Computed values

According to HSE06@PBE, a tetragonal GeSiO4(001) slab (P-421m) (film thickness 11.2 Å) has a calculated electronic band gap of 2.89 eV. According to MACE-MPA-0 (machine-learned potential), the (110) surface of Lu2Si2O7 (C2/m) (15.9 Å film) has an E_surf of 1.05 J/m². At the PBE level, a monoclinic BaSnS2(010) slab (P21/c) (film thickness 6.2 Å) shows an E_surf of 0.18 J/m². At the PBEsol level, orthorhombic HfTi3O8 (Immm) shows a highest zone-center phonon frequency of the computed cell of 801.3 cm⁻¹.